Task: estimate the PBE0-D4//rev-vdW-DF2 result for the sublimation 1/2 Hf2(thd)2(OiPr)6(s) → HfC20H40O5(g) (molecular crystal, space group P-1, 1 formula unit per primitive cell, one ordered component of a disordered crystal) (remark: the same calculation in rev-vdW-DF2 missed its lab check on differences between like compounds).
Answer: static sublimation energy (no vibrations) 170.9 kJ/mol and sublimation enthalpy at 298 K 167.2 kJ/mol

Task: estimate the r2SCAN+rVV10//rev-vdW-DF2 result for solid BiGa(tBu)3(Et)3 (crystal of discrete molecules packed in P21/c, 4 f.u. in the primitive cell) (remark: the same calculation in rev-vdW-DF2 missed its lab check on differences between like compounds).
Answer: static sublimation energy (no vibrations) 127.1 kJ/mol and sublimation enthalpy at 298 K (estimated as the static energy minus 2RT) 122.2 kJ/mol

Task: estimate the r2SCAN-D4//rev-vdW-DF2 result for solid C2H9B3Cl2N4 (SMILES CN(C)B1NB(Cl)NB(Cl)N1) (crystal of discrete molecules packed in P-1, 4 f.u. in the primitive cell) (remark: the same calculation in rev-vdW-DF2 missed its lab check on differences between like compounds).
Answer: static sublimation energy (no vibrations) 92.4 kJ/mol, sublimation enthalpy at 298 K 87.0 kJ/mol and D4 dispersion part of the static sublimation energy 48.4 kJ/mol

Task: estimate the PBE0-D4//rev-vdW-DF2 result for solid Fe(C17H29)(P5) (C17H29 has SMILES CC(C)(C)c1cc(C(C)(C)C)[c-](C(C)(C)C)c1) (molecular crystal, space group P21/c, 4 formula units per primitive cell) (remark: the same calculation in rev-vdW-DF2 missed its lab check on differences between like compounds).
Answer: static sublimation energy (no vibrations) 117.6 kJ/mol, sublimation enthalpy at 298 K (estimated as the static energy minus 2RT) 112.6 kJ/mol and D4 dispersion part of the static sublimation energy 136.8 kJ/mol

Q: What does r2SCAN+rVV10//rev-vdW-DF2 give for solid Fe(C14H16) (C14H16 has SMILES CC(CCc1ccc[cH-]1)c1ccc[cH-]1) (molecular crystal, space group P21/c, 4 formula units per primitive cell) (remark: the same calculation in rev-vdW-DF2 missed its lab check on differences between like compounds)?
A: The static sublimation energy (no vibrations) is 105.9 kJ/mol and the sublimation enthalpy at 298 K is 100.2 kJ/mol.

Q: What does rev-vdW-DF2 give for solid Zr(C11H19O4)2(NMe2)2 (C11H19O4 has SMILES CC(C)(C)OC(=O)C=C([O-])OC(C)(C)C) (hypothetical molecular crystal, P-1, primitive cell containing 4 f.u., structure prototype: the Ti analog) (remark: this method missed its lab check on differences between like compounds; this functional's sublimation energies depend on the pseudopotentials)?
A: The static sublimation energy (no vibrations) is 142.8 kJ/mol, the sublimation enthalpy at 298 K (estimated as the static energy minus 2RT) is 137.8 kJ/mol, the energy to separate the crystal into unrelaxed molecules is 149.7 kJ/mol and the energy change of a free molecule on relaxing from its shape in the crystal is -7.0 kJ/mol.

Q: What does r2SCAN+rVV10//rev-vdW-DF2 give for solid In(C13H25N2)(Me)2 (C13H25N2 has SMILES CC(=CC(C)=NC(C)(C)C)[N-]C(C)(C)C) (molecular crystal, space group Fdd2, 2 formula units per primitive cell, hypothetical packing copied from the Al analogue) (remark: the same calculation in rev-vdW-DF2 missed its lab check on differences between like compounds; the real compound may be bridged, and far less volatile)?
A: The static sublimation energy (no vibrations) is 116.4 kJ/mol and the sublimation enthalpy at 298 K (estimated as the static energy minus 2RT) is 111.5 kJ/mol.

Q: What does r2SCAN+rVV10//rev-vdW-DF2 give for the sublimation 1/3 Ag3(C5HF6N2)3(s) → AgC5F6HN2(g) (C5HF6N2 has SMILES FC(F)(F)c1cc(C(F)(F)F)[n-]n1) (ordered representation of a disordered molecular crystal, in space group P-1, primitive cell containing 2 formula units) (remark: the same calculation in rev-vdW-DF2 missed its lab check on differences between like compounds)?
A: The static sublimation energy (no vibrations) is 283.8 kJ/mol and the sublimation enthalpy at 298 K is 276.2 kJ/mol.

Q: What does r2SCAN-D4//rev-vdW-DF2 give for solid Ba(diglyme)2(C2H12B2N)2 (C2H12B2N has SMILES [BH3-][N+]([BH3-])(C)C) (molecular crystal, space group P21/c, 4 formula units per primitive cell) (remark: the same calculation in rev-vdW-DF2 missed its lab check on differences between like compounds)?
A: The static sublimation energy (no vibrations) is 160.5 kJ/mol, the sublimation enthalpy at 298 K (estimated as the static energy minus 2RT) is 155.5 kJ/mol and the D4 dispersion part of the static sublimation energy is 92.5 kJ/mol.

Task: estimate the r2SCAN+rVV10//rev-vdW-DF2 result for the sublimation 1/2 Al2(C7H16NO)2(tBu)4(s) → AlC15H34NO(g) (C7H16NO has SMILES CC(C)(C)NCCC[O-]) (molecular crystal, space group C2/c, 4 formula units per primitive cell, hypothetical packing copied from the Ga analogue, an ordered model of a disordered crystal) (remark: the same calculation in rev-vdW-DF2 missed its lab check on differences between like compounds).
Answer: static sublimation energy (no vibrations) 132.3 kJ/mol and sublimation enthalpy at 298 K (estimated as the static energy minus 2RT) 127.3 kJ/mol

Q: What does r2SCAN-D4//rev-vdW-DF2 give for solid Sm(diglyme)(hfac)3 (molecular crystal, space group P21/c, 4 formula units per primitive cell, an ordered model of a disordered crystal) (remark: the same calculation in rev-vdW-DF2 missed its lab check on differences between like compounds)?
A: The static sublimation energy (no vibrations) is 149.8 kJ/mol, the sublimation enthalpy at 298 K (estimated as the static energy minus 2RT) is 144.9 kJ/mol and the D4 dispersion part of the static sublimation energy is 88.4 kJ/mol.

Task: estimate the rev-vdW-DF2 result for the sublimation 1/2 Al2(C8H18As)2(Et)4(s) → AlAsC12H28(g) (C8H18As has SMILES CC(C)(C)[As-]C(C)(C)C) (molecular crystal, space group P2/c, 2 formula units per primitive cell, hypothetical packing copied from the In analogue) (remark: this method missed its lab check on differences between like compounds; this functional's sublimation energies depend on the pseudopotentials).
Answer: static sublimation energy (no vibrations) 181.2 kJ/mol and sublimation enthalpy at 298 K (estimated as the static energy minus 2RT) 176.2 kJ/mol

Q: What does r2SCAN+rVV10//rev-vdW-DF2 give for solid Cr(C7H9O2)3 (C7H9O2 has SMILES CC(=O)C1=C([O-])CCC1) (hypothetical molecular crystal, P21/c, primitive cell containing 4 f.u., structure prototype: the Al analog) (remark: the same calculation in rev-vdW-DF2 missed its lab check on differences between like compounds)?
A: The static sublimation energy (no vibrations) is 197.9 kJ/mol and the sublimation enthalpy at 298 K (estimated as the static energy minus 2RT) is 193.0 kJ/mol.

Q: What does r2SCAN-D4//rev-vdW-DF2 give for the sublimation Os2(C5H4Me)2(CO)4(s) → Os2(C5H4Me)2(CO)4(g) (hypothetical molecular crystal, P21/c, primitive cell containing 2 f.u., structure prototype: the Ru analog) (remark: the same calculation in rev-vdW-DF2 missed its lab check on differences between like compounds)?
A: The static sublimation energy (no vibrations) is 134.6 kJ/mol, the sublimation enthalpy at 298 K is 129.7 kJ/mol and the D4 dispersion part of the static sublimation energy is 75.0 kJ/mol.

Q: What does rev-vdW-DF2 give for solid La(C12H24N3)3 (C12H24N3 has SMILES CC(C)N=C([N-]C(C)C)N1CCCCC1) (hypothetical molecular crystal, P-1, primitive cell containing 2 f.u., structure prototype: the Ce analog) (remark: this method missed its lab check on differences between like compounds; this functional's sublimation energies depend on the pseudopotentials)?
A: The static sublimation energy (no vibrations) is 187.7 kJ/mol, the sublimation enthalpy at 298 K (estimated as the static energy minus 2RT) is 182.7 kJ/mol, the energy to separate the crystal into unrelaxed molecules is 195.1 kJ/mol and the energy change of a free molecule on relaxing from its shape in the crystal is -7.4 kJ/mol.

Q: What does rev-vdW-DF2 give for solid Sm(C5H4SiMe3)3 (C5H4SiMe3 has SMILES C[Si](C)(C)c1cc[cH-]c1) (molecular solid, SG Pbca, 8 f.u./cell) (remark: this method missed its lab check on differences between like compounds; this functional's sublimation energies depend on the pseudopotentials)?
A: The static sublimation energy (no vibrations) is 152.9 kJ/mol, the sublimation enthalpy at 298 K (estimated as the static energy minus 2RT) is 147.9 kJ/mol, the energy to separate the crystal into unrelaxed molecules is 165.4 kJ/mol and the energy change of a free molecule on relaxing from its shape in the crystal is -12.5 kJ/mol.

Q: What does PBE0-D4//rev-vdW-DF2 give for the sublimation Ag3(C8H10F3N2)3(s) → Ag3(C8H10F3N2)3(g) (C8H10F3N2 has SMILES CC(C)(C)c1cc(C(F)(F)F)[n-]n1) (ordered representation of a disordered molecular crystal, in space group P21/c, primitive cell containing 4 formula units) (remark: the same calculation in rev-vdW-DF2 missed its lab check on differences between like compounds)?
A: The static sublimation energy (no vibrations) is 159.9 kJ/mol, the sublimation enthalpy at 298 K (estimated as the static energy minus 2RT) is 154.9 kJ/mol and the D4 dispersion part of the static sublimation energy is 213.8 kJ/mol.

Task: estimate the r2SCAN+rVV10//rev-vdW-DF2 result for solid Bi(C8H18PS2)3 (C8H18PS2 has SMILES CC(C)CP(=S)([S-])CC(C)C) (molecular crystal, space group P21/c, 4 formula units per primitive cell) (remark: the same calculation in rev-vdW-DF2 missed its lab check on differences between like compounds).
Answer: static sublimation energy (no vibrations) 199.5 kJ/mol and sublimation enthalpy at 298 K (estimated as the static energy minus 2RT) 194.6 kJ/mol

Q: What does r2SCAN+rVV10//rev-vdW-DF2 give for the sublimation Zn4(C7H14NO2)4(Me)4(s) → Zn4(C7H14NO2)4(Me)4(g) (C7H14NO2 has SMILES CC(C)N(C(=O)[O-])C(C)C) (molecular crystal, space group P41, 4 formula units per primitive cell) (remark: the same calculation in rev-vdW-DF2 missed its lab check on differences between like compounds)?
A: The static sublimation energy (no vibrations) is 183.2 kJ/mol and the sublimation enthalpy at 298 K (estimated as the static energy minus 2RT) is 178.3 kJ/mol.

Task: estimate the r2SCAN+rVV10//rev-vdW-DF2 result for the sublimation 1/2 Cu2(C6H6F9O3P)4(O2CCF3)2(s) → CuC14F21H12O8P2(g) (C6H6F9O3P has SMILES FC(F)(F)COP(OCC(F)(F)F)OCC(F)(F)F) (ordered representation of a disordered molecular crystal, in space group P21/c, primitive cell containing 2 formula units) (remark: the same calculation in rev-vdW-DF2 missed its lab check on differences between like compounds).
Answer: static sublimation energy (no vibrations) 212.6 kJ/mol and sublimation enthalpy at 298 K 207.5 kJ/mol

Task: estimate the r2SCAN-D4//rev-vdW-DF2 result for the sublimation Zn2(C6H19N4Si)2(hmds)2(s) → Zn2(C6H19N4Si)2(hmds)2(g) (C6H19N4Si has SMILES CN(C)[Si]([NH-])(N(C)C)N(C)C) (crystal of discrete molecules packed in P21/c, 2 f.u. in the primitive cell) (remark: the same calculation in rev-vdW-DF2 missed its lab check on differences between like compounds).
Answer: static sublimation energy (no vibrations) 172.0 kJ/mol, sublimation enthalpy at 298 K (estimated as the static energy minus 2RT) 167.0 kJ/mol and D4 dispersion part of the static sublimation energy 129.6 kJ/mol

Task: estimate the r2SCAN+rVV10//rev-vdW-DF2 result for the sublimation Ga2(CH2SiMe3)4(OiPr)2(s) → Ga2(CH2SiMe3)4(OiPr)2(g) (CH2SiMe3 has SMILES C[Si](C)(C)[CH2-]) (hypothetical molecular crystal, P-1, primitive cell containing 2 f.u., structure prototype: the In analog) (remark: the same calculation in rev-vdW-DF2 missed its lab check on differences between like compounds).
Answer: static sublimation energy (no vibrations) 159.2 kJ/mol and sublimation enthalpy at 298 K (estimated as the static energy minus 2RT) 154.2 kJ/mol

Task: estimate the PBE0-D4//rev-vdW-DF2 result for the sublimation 1/2 Zn2(C7H21N2SSi2)2(Me)2(s) → ZnC8H24N2SSi2(g) (C7H21N2SSi2 has SMILES C[S+]([N-][Si](C)(C)C)[N-][Si](C)(C)C) (crystal of discrete molecules packed in P21/c, 4 f.u. in the primitive cell) (remark: the same calculation in rev-vdW-DF2 missed its lab check on differences between like compounds).
Answer: static sublimation energy (no vibrations) 116.2 kJ/mol and sublimation enthalpy at 298 K (estimated as the static energy minus 2RT) 111.3 kJ/mol

Task: estimate the PBE0-D4//rev-vdW-DF2 result for solid Hf(C12H24N3)2Cl2 (C12H24N3 has SMILES CC(C)N=C([N-]C(C)C)N1CCCCC1) (hypothetical molecular crystal, P-1, primitive cell containing 2 f.u., structure prototype: the Ti analog) (remark: the same calculation in rev-vdW-DF2 missed its lab check on differences between like compounds).
Answer: static sublimation energy (no vibrations) 146.8 kJ/mol, sublimation enthalpy at 298 K (estimated as the static energy minus 2RT) 141.9 kJ/mol and D4 dispersion part of the static sublimation energy 157.1 kJ/mol

Task: estimate the r2SCAN+rVV10//rev-vdW-DF2 result for solid Fe(C20H28) (C20H28 has SMILES CC(C)(C)C([c-]1cccc1)C([c-]1cccc1)C(C)(C)C) (molecular crystal, space group C2, 3 formula units per primitive cell, an ordered model of a disordered crystal) (remark: the same calculation in rev-vdW-DF2 missed its lab check on differences between like compounds).
Answer: static sublimation energy (no vibrations) 117.8 kJ/mol and sublimation enthalpy at 298 K (estimated as the static energy minus 2RT) 112.9 kJ/mol

Task: estimate the r2SCAN-D4//rev-vdW-DF2 result for the sublimation 1/2 Ti2(C11H17)2F6(s) → TiC11F3H17(g) (C11H17 has SMILES CCc1c(C)c(C)[c-](C)c1C) (molecular crystal, space group P21/c, 8 formula units per primitive cell) (remark: the same calculation in rev-vdW-DF2 missed its lab check on differences between like compounds).
Answer: static sublimation energy (no vibrations) 106.5 kJ/mol and sublimation enthalpy at 298 K (estimated as the static energy minus 2RT) 101.6 kJ/mol

Task: estimate the r2SCAN-D4//rev-vdW-DF2 result for solid Mn(C6H5O)(CO)3 (C6H5O has SMILES [O-]C=C1C=CC=C1) (molecular crystal, space group P21/c, 4 formula units per primitive cell) (remark: the same calculation in rev-vdW-DF2 missed its lab check on differences between like compounds).
Answer: static sublimation energy (no vibrations) 97.5 kJ/mol, sublimation enthalpy at 298 K 91.5 kJ/mol and D4 dispersion part of the static sublimation energy 46.9 kJ/mol

Task: estimate the PBE0-D4//rev-vdW-DF2 result for the sublimation 1/4 Ag4(C10H17N2)4(s) → AgC10H17N2(g) (C10H17N2 has SMILES CC1(C)CC2CC(C)(C)[N-]C2=N1) (molecular crystal, space group Fddd, 2 formula units per primitive cell, an ordered model of a disordered crystal) (remark: the same calculation in rev-vdW-DF2 missed its lab check on differences between like compounds).
Answer: static sublimation energy (no vibrations) 299.9 kJ/mol and sublimation enthalpy at 298 K 292.4 kJ/mol

Q: What does r2SCAN+rVV10//rev-vdW-DF2 give for solid Mn(C4H11NO)(acac)2 (C4H11NO has SMILES CN(C)CCO) (crystal of discrete molecules packed in P-1, 2 f.u. in the primitive cell) (remark: the same calculation in rev-vdW-DF2 missed its lab check on differences between like compounds)?
A: The static sublimation energy (no vibrations) is 164.0 kJ/mol and the sublimation enthalpy at 298 K is 160.4 kJ/mol.

Task: estimate the rev-vdW-DF2 result for the sublimation Cd2(C12H28NP2Se2)2(Me)2(s) → Cd2(C12H28NP2Se2)2(Me)2(g) (C12H28NP2Se2 has SMILES CC(C)P(=[Se])(N=P([Se-])(C(C)C)C(C)C)C(C)C) (molecular solid, space group: P-1, formula units per primitive cell: 1) (remark: this method missed its lab check on differences between like compounds; this functional's sublimation energies depend on the pseudopotentials).
Answer: static sublimation energy (no vibrations) 244.0 kJ/mol, sublimation enthalpy at 298 K 241.0 kJ/mol, energy to separate the crystal into unrelaxed molecules 253.5 kJ/mol and energy change of a free molecule on relaxing from its shape in the crystal -9.5 kJ/mol

Q: What does PBE0-D4//rev-vdW-DF2 give for solid Fe(C16H21N) (C16H21N has SMILES CCCCN(Cc1ccc[cH-]1)C[c-]1cccc1) (crystal of discrete molecules packed in P21/c, 4 f.u. in the primitive cell) (remark: the same calculation in rev-vdW-DF2 missed its lab check on differences between like compounds)?
A: The static sublimation energy (no vibrations) is 99.1 kJ/mol, the sublimation enthalpy at 298 K (estimated as the static energy minus 2RT) is 94.1 kJ/mol and the D4 dispersion part of the static sublimation energy is 105.6 kJ/mol.

Task: estimate the r2SCAN-D4//rev-vdW-DF2 result for solid Fe(C9H10BN6)2 (C9H10BN6 has SMILES c1cnn([BH-](n2cccn2)n2cccn2)c1) (crystal of discrete molecules packed in P42/ncm, 4 f.u. in the primitive cell) (remark: the same calculation in rev-vdW-DF2 missed its lab check on differences between like compounds).
Answer: static sublimation energy (no vibrations) 138.3 kJ/mol, sublimation enthalpy at 298 K 134.5 kJ/mol and D4 dispersion part of the static sublimation energy 102.6 kJ/mol